First-principles data

Compound; Symmetry; System; Method; Calculated band gap Eg [eV]
PbCdSn2Te4; Imma; -; mBEEF; 0.00
triclinic C6H8N3O5Re; P-1; at 4 GPa; DD-r2SCANH; 5.34
orthorhombic NbS4Se4W3; Imm2; -; HSE06+D3(BJ); 0.00
rhombohedral Ge2STe; R3m; -1.5% biaxial strain in the (0001) plane; HSE06@PBE; 0.41
triclinic C18H12ClN3O3; P-1; -; GW (G0W0@r2SCAN); 4.27
orthorhombic CaNiPd; Imma; -; HISS; 0.00
triclinic C4H5NO4Te; P-1; -; DD-RSH-CAM; 4.08
trigonal Ge2Ni7Si2; P3m1; -; vdW-DF-C09; 0.00
rhombohedral As3Be4Na; R-3m; -; B3LYP; 1.81
tetragonal Pb2Se5SnZn2; I4mm; -; HSE12s; 0.48
Co6Ta7 μ phase; -; at 1.5 GPa; TM; 0.00
Ba2Cd2AsSbF2; P4mm; on the lattice of Ba2Zn2AsSbF2; DFT-HSE06; 1.37
orthorhombic chlorogermane; Cmc2_1; -1% biaxial strain in the (001) plane; r2SCAN+rVV10; 5.22
tetragonal Cu3Ti2; I4/mmm; +2.25% shear strain between [001] and [100]; DFT-HSE06; 0.00
GeC2N2Se2; P-1; -; GW (G0W0@r2SCAN); 3.33
Rb2TeAt6; I4/m; -; DD-RSH-CAM; 1.94